DFT results

At the DFT-r2SCAN level, AlAuPd4 (C2/m) shows an average interband dielectric loss factor ε″ over the 800–2500 nm band of 34.
According to DFT-r2SCAN, CoCaB4 (Pbam) has an average interband dielectric loss factor ε″ over the 800–2500 nm band of 14.
According to DFT-r2SCAN, CaMnNiP2 (I-4m2) has an average interband dielectric loss factor ε″ over the 800–2500 nm band of 21.
At the DFT-r2SCAN level, AuPdBa2 (Fm-3m) shows an average interband dielectric loss factor ε″ over the 800–2500 nm band of 1.1.